According to r2SCAN+rVV10, Fm-3m Pt(111) on P63mc MgTe(11-20) has a shortest interatomic distance across the interface of 2.54 Å and a dipole potential step across the interface of 1.37 eV.